1. CdTe, Ag on the Cd site next to In on the Cd site, charge 0, atom: Ag with 4 Te at 2.78 to 2.82 Å, part of the defect: PBEsol ΔSCF on r2SCAN geometries (remark: such values missed their lab check, which had only other elements) Ag 3d core-level binding energy shift relative to substitutional Ag on the Cd site in charge state -1 0.30 eV